Simulation summary

Q: What does r2SCAN+rVV10 give for YRbS2 (#166)?
A: The energy change ΔE on losing sulfur as a solid is 4.11 eV per S atom and the first-step mass loss due to S release is 13.4 %.

Task: estimate the r2SCAN+rVV10 result for Lu2BaS4 (#38) (remark: the crystal is unstable).
Answer: energy change ΔE on losing sulfur as a solid 3.11 eV per S atom

Task: estimate the r²SCAN result for ScCuBaS3 (#63).
Answer: energy change ΔE on losing sulfur as a solid 1.68 eV per S atom and first-step mass loss due to S release 4.7 %

Q: What does r2SCAN+rVV10 give for HfCuRbS3 (#63)?
A: The energy change ΔE on losing sulfur as a solid is 1.82 eV per S atom and the first-step mass loss due to S release is 5.0 %.